According to r2SCAN meta-GGA, orthorhombic LaPd (Cmcm, orthorhombic) (remark: not checked against measurements) has a total Fermi surface area, summed over both spins of 25.0 Å⁻², an average Fermi velocity of 5.84 ×10⁵ m/s and a Fermi-level DOS per atom of 0.702 states/(eV atom).
According to HSE06 on r2SCAN geometries, an O atom (bonded to 2 In and 2 Zn at 1.97 to 2.20 Å) in melt-quenched amorphous InGaZnO4 (quench rate 270 K/ps) (no defects, quench #5) (remark: such values missed their lab check; a learned potential made the glass) has a ¹⁷O quadrupole coupling C_Q (eQV_zz/h) of -2.69 MHz.
At the B3LYP-D4/C-PCM with 12 explicit outer waters level, [VO(C3H2O4)(OH)(H2O)2](aq) (octahedral, singlet, ligand bound by 2 carboxyl O; ligand, in any protonation state: malonate) shows an average bond distance between V and the carboxyl O of the ligand of 1.946 angstrom, a mean V–oxo bond distance of 1.570 angstrom, a V–O(H) bond length (avg.) of 1.773 angstrom, a mean V–O(water) bond distance of 2.170 angstrom, a hydrogen-bond number N_HB (donor: solute, acceptor: outer waters) of 5 and a n_HB accepted from outer-shell waters of 6.
According to optB88-vdW//rev-vdW-DF2, the splitting of surface-bound CH2NH2 into surface-bound CHNH2 and one hydrogen adatom on the molybdenum/silicon-terminated (110) face of tetragonal MoSi2 (remark: the same calculation in rev-vdW-DF2 missed its lab check) has a barrier height from the adsorbed reactant to the transition state of 0.92 eV.
According to r2SCAN + Boltzmann transport with a constant mean free path, orthorhombic Au2Lu5Te2 (Cmce, orthorhombic) (structure optimized with r2SCAN, axes chosen so that a > c > b) (remark: not checked against measurements; without dispersion, so weakly bound layers or chains may lie too far apart) has a three-axis average of the transverse orbital MR at a field-mean free path product of 100 T nm of 3.9 %, a three-axis average of the transverse orbital MR at a field-mean free path product of 1000 T nm of 92 %, a longitudinal orbital magnetoresistance Δρ/ρ at Bℓ = 100 T nm, averaged over three axes of 2.0 % and a longitudinal orbital magnetoresistance Δρ/ρ at Bℓ = 1000 T nm, averaged over three axes of 31 %.
According to PBEsol on rescaled r2SCAN geometries, a free-standing wire, 0.6 nm across and running along [010], of orthorhombic nickel monosilicide (NiSi) (Pnma, orthorhombic) (8 atoms per unit cell, composition Ni4Si4) has a Fermi-level DOS per atom of 0.743 states/(eV atom).
According to r2SCAN-D4//PBE0-D3(BJ), the gas-phase reaction Zr(OEt)4 + H2O → Zr(OH)(OEt)3 + EtOH (remark: not checked against measurements) has a reaction enthalpy ΔH_r at T = 298 K of 11.5 kJ mol⁻¹.
According to r2SCAN meta-GGA, an In atom (neighbours O at 2.06, 2.25, 2.26, 2.27 and 2.29 Å; H at 1.83 Å; nearest metal Zn at 3.12 Å; 1.83 Å from the defect) at interstitial H (charge -1; as H on metal; nearest metals In at 1.8 Å, In at 2.0 Å, In at 2.9 Å, In at 3.0 Å and Ga at 3.0 Å) in In-Ga-Zn oxide (amorphous, 4:1:1 metal atomic ratio) (remark: not checked against measurements; a learned potential made the glass; usually not the lowest form at this charge; without the cell's charged background, about 0.2 eV higher per unit of positive charge; with the core hole its sign may differ) has a ΔE_B(In 1s, initial state) with respect to the pristine-film In average of -0.12 eV and an initial-state chemical shift of the In 1s XPS binding energy from the same atom's defect-free value of -0.22 eV.
According to r2SCAN-D4/SMD//B3LYP-D4, the aqueous-phase reaction of H3PO4 with SiH3–OSiH3 (hydrogen silsesquioxane cluster model) that breaks the Si–O bond (reactants plus 3 explicit H2O, etchant conc. 1 M, direct non-adduct route) (remark: this method missed its lab check) has a Gibbs free energy of the reactant complex relative to the separated reactants at 25 °C of 30.8 kJ mol⁻¹, a transition-state free energy relative to infinitely separated reactants at 25 °C (new Si–O bond forms as old Si–O bond breaks, with 3 H transfers) of 52.3 kJ mol⁻¹ and a free energy of the product complex with respect to the isolated reactants at 25 °C of 19.9 kJ mol⁻¹.
At the binary-encounter-Bethe (BEB) theory on Hartree-Fock orbitals with an ωB97M-V threshold level, gaseous CF3COOH (name: trifluoroacetic acid) (remark: not checked against measurements) shows an electron energy at which the ionization cross section peaks of 116 eV.
According to rev-vdW-DF2, P adatoms on the Ni-terminated (100) surface of δ-Ni2Si (axes b < a < c) (slab area 1.05 × 10⁻¹⁴ cm² per cell) (remark: not checked against measurements) has a mean formation energy per adsorbate at 1.0 per nm², against PH3(g) and H2(g) of -1.37 eV, a mean formation energy per adsorbate at 3.8 per nm², against PH3(g) and H2(g) of -1.15 eV, a mean formation energy per adsorbate at 5.7 per nm², against PH3(g) and H2(g) of -1.08 eV, a mean formation energy per adsorbate at 7.6 per nm², against PH3(g) and H2(g) of -0.97 eV, a mean formation energy per adsorbate at 9.6 per nm², against PH3(g) and H2(g) of -0.90 eV and a mean formation energy per adsorbate at 13.4 per nm², against PH3(g) and H2(g) of -0.68 eV.
At the r2SCAN+rVV10 level, B in place of Al paired with O in place of N at the 180° domain wall on (11-20) in wurtzite AlN (the armchair inversion boundary, charge +1, defect at (0.333, 0.667, 0) and (-0.333, 0.333, 0) of the non-polar parent's cell, one defect per 107 Å² of wall, wall moving held flat) (remark: not checked against measurements; uncorrected for its images' field, which can attract the wall) shows a highest overall energy barrier for domain-wall motion past the defect in the easier direction of 2.633 eV and an overall energy barrier for the domain wall to pass the defect, harder direction of 2.854 eV.
According to r2SCAN + a wind-force scattering model, the vacancy-mediated jump of one Ir solute atom into an adjacent vacant Cu site in cubic copper (Cu) (Fm-3m, cubic) (jump vector (0, 0.5, 0.5) in fractional coordinates, jump length 2.53 Å) (remark: this method missed its lab check) has an electron-wind parameter K = ρZ_wind for I ∥ jump vector, counted negative when the wind drives the atom along the electron flow of -491 μΩ·cm.
At the HSE06 hybrid DFT level, tetragonal BaGa4 (I4/mmm, tetragonal) (structure optimized with r2SCAN) shows an average Fermi velocity of 9.81 ×10⁵ m/s.
According to RPBE, diffusion of the interstitial C along the Σ3 (111)[1-10] symmetric tilt grain boundary in CsCl-type RuAl (remark: not checked against measurements) has a barrier height for diffusive migration along [1-10] of 0.94 eV, a barrier height for diffusive migration along [11-2] of 0.94 eV, a migration barrier along the easiest direction, referenced to bulk of -0.61 eV and a migration barrier in the easiest direction minus the bulk's, plus the segregation energy of -0.28 eV.
According to a mean-field microkinetic model on r2SCAN+rVV10//rev-vdW-DF2 (worse than guessing on published processes), IrAl thermal ALD with alternating IrH(PF3)4 and Al(C2H5)3 pulses, IrH(PF3)4 first, on IrAl(110) with mixed Al–Ir termination (doses: 10 Pa for 2 s then 100 Pa for 10 s, with 5 s purges) (remark: this model missed its lab check; growth from the precursor alone may be false; no growth of IrAl, with solid C favoured; that may be false, as this functional puts deposition too far uphill; the co-reactant alone keeps depositing its own metal) has a net GPC (Al, 400 °C) of 0.00 atoms/nm² and a net GPC (Ir, 400 °C) of 0.00 atoms/nm².
At the r2SCAN+rVV10//rev-vdW-DF2 level, the reaction CH3O* → HCHO* + H* on Al-terminated Al3Ti(110) (remark: not checked against measurements) shows a reaction energy with each species adsorbed separately of 0.96 eV.
According to r2SCAN meta-GGA, the (01-12) face of hexagonal aluminium nitride (AlN) (P6_3mc, hexagonal) (wurtzite-type slab 18.3 Å thick, geometry optimized in the 1×1 surface cell, corrugated cleavage faces that interpenetrate by 0.61 Å, each with nitrogen outermost, for the aluminum atom 0.33 Å deeper than the top atom of one face) (remark: may depend on the slab's thickness) has a z − z_bulk (z along the outward surface normal) of -0.25 angstrom, a lateral displacement relative to the bulk-terminated position of 0.38 angstrom, a Bader effective charge Q of 2.37 e, a d_min(Al-N) of 1.767 angstrom and a magnetic moment on the atom of 0.00 μ_B.
According to r2SCAN meta-GGA, a Zn atom (bonded to 4 O; 2.90 Å from the defect) at an O vacancy holding one H (charge -1; as H on metal; the missing O was bonded to 4 Zn; nearest metals Zn at 1.1 Å, Zn at 1.6 Å, Zn at 2.2 Å, Zn at 3.2 Å and Zn at 3.3 Å) in In-Ga-Zn oxide (amorphous, 1:1:4 metal atomic ratio) (remark: such values missed their lab check; a learned potential made the glass; metals trap two of the electrons, and in HSE06 such forms are almost never as stable as charge +1; includes a lasting rearrangement of the glass) has a nuclear quadrupole coupling constant C_Q of ⁶⁷Zn of 19.7 MHz and an asymmetry η_Q of the quadrupole coupling tensor of 0.23.
According to r2SCAN meta-GGA, interstitial Ar in ZrO2 (P42/nmc) (remark: this charge state isn't settled) has a Bader charge on Ar for defect charge state q = -2 of -0.20 e.
At the RPBE//rev-vdW-DF2 level, Br loss from TaBr4* to give TaBr3* and Br* on the N-terminated (10-11) facet of epsilon-TaN (remark: this method puts whole depositions too far uphill) shows a reaction energy with each species adsorbed separately of -0.64 eV.
At the rev-vdW-DF2 level, the surface reaction CCHCHCHCCHC_ads → CHCCHCHCHC_ads + C_ads over Rh(211) (remark: this method missed its lab check) shows a barrier height from the adsorbed reactant to the transition state of 1.26 eV.
According to ωB97M-V//PBE0-D3(BJ), the gas-phase reaction Al(CH3CH(CH3)O)(CH3)2 → AlH(CH3)2 + CH3C(CH3)O (remark: this method missed its lab check) has a reaction enthalpy Δ_rH at T = 298 K of 188.5 kJ mol⁻¹.
According to scalar-relativistic CCSD(T), an isolated neutral Sn–Pb atom pair (lowest-energy state found, with respect to the isolated atoms) (remark: not checked against measurements; lacks spin-orbit coupling, which matters here) has an E_int at R = 1.2 Å of 146.2 eV, an E_int at R = 1.3 Å of 93.93 eV, an E_int at R = 1.4 Å of 60.62 eV, an E_int at R = 1.5 Å of 39.16 eV, an E_int at R = 1.6 Å of 25.16 eV and an E_int at R = 1.8 Å of 9.807 eV.
At the ωB97M-V//PBE0-D3(BJ) level, the gas-phase reaction [BHCl2]2 → 2 BHCl2 (remark: not checked against measurements) shows a ΔH_diss at 298 K of 6.5 kJ mol⁻¹, a ΔG_rxn at 298 K and 1 bar of -48 kJ mol⁻¹, a ΔG_rxn at 500 K and 1 bar of -86 kJ mol⁻¹ and a ΔG_rxn at 700 K and 1 bar of -123 kJ mol⁻¹.
According to ωB97M-V//ωB97X-D3(BJ), the gas-phase reaction Hf(CH3)2Cp2 + cyclo[OSiH2OSiH2OSiH2OSiH2] → Hf(OSiH2OSiH2OSiH2OSiH2CH3)(CH3)Cp2 (second reactant: a molecular model of a siloxane ring of four Si; surface modeled: silica) (remark: not checked against measurements) has an enthalpy of activation at 298 K (singlet pathway, from separated reactants) of 62.6 kJ mol⁻¹.
At the ωB97M-V/SMD//B3LYP-D4 level, the fourth intermediate in the aqueous cleavage of the Si-O bond of SiF3-OGe(OH)3 (a cluster model of SiGe's oxide) by H3PO4 (3 further explicit waters, etchant at 1 mol/L, associative path; at this point: adduct) shows a Si-O Wiberg bond order (bond to the leaving group) of 0.33, an intrinsic atomic orbital partial charge on the central silicon atom of 1.95 e and an IAO partial charge of the leaving oxygen atom of -0.78 e.
According to HSE06 hybrid DFT, an interfacial Si dangling bond (O₂Si back-bonds) at the Si(111)/SiO2 interface (1.4 angstroms inside the SiO2 (amorphous) from interface 1) (remark: one site in one model; shallow levels aren't counted) has a q(E_F = E_VBM), Si of 1 e and an equilibrium charge state at E_F = E_C in Si of 0.00 e.
According to DD-PBE0 on HSE06 geometries, P on Si's site next to interstitial F in α-quartz SiO2 (P3221) (charge +1, spin 1/2, about C1 symmetry, nucleus: P with 4 O at 1.51 to 1.53 Å, part of the defect, 6.15 Å from the atom with the most spin) (remark: HSE06, which gave the structure, may spread the hole too far; the isotropic part lacks core polarization) has an isotropic ³¹P hyperfine coupling constant of 0.07 MHz and a b(³¹P) (A∥ = a + 2b) of 0.14 MHz.
According to r2SCAN meta-GGA, an O atom (bonded to 1 In and 2 Ga; 3.94 Å from the defect) at an O vacancy holding one H (charge -1; as H on metal; the missing O was bonded to 1 In and 3 Ga; nearest metals In at 2.0 Å, Ga at 2.1 Å, Ga at 2.2 Å, Ga at 2.4 Å and Ga at 3.2 Å) in amorphous In-Ga oxide (In:Ga = 1:2) (remark: such values missed their lab check; a learned potential made the glass; metals trap two of the electrons, and in HSE06 such forms are almost never as stable as charge +1) has a ¹⁷O quadrupole coupling C_Q (eQV_zz/h) of 3.19 MHz and an asymmetry η_Q of the quadrupole coupling tensor of 0.51.
According to scalar-relativistic r2SCAN, an isolated pair of neutral Sr and Ag atoms (lowest electronic state found, spin-unrestricted) has a S² expectation value at an internuclear distance of 2.2 Å of 0.76, a S² expectation value at an internuclear distance of 2.4 Å of 0.76 and a S² expectation value at an internuclear distance of 2.6 Å of 0.76.
At the LC-ωPBE-D3(BJ)/SMD//B3LYP-D4 with no outer waters level, [Cu(H2O)4]⁺(aq) + SO3²⁻(aq) ⇌ [Cu(SO3)(H2O)]⁻(aq) + 3 H2O (ligand, in any protonation state: sulfite) (remark: the same calculation in ωB97M-V/SMD missed its lab check; the method's mean absolute error on like measurements is 8.8 log units) shows a decadic logarithm of the complexation constant at 25 °C of 17.0.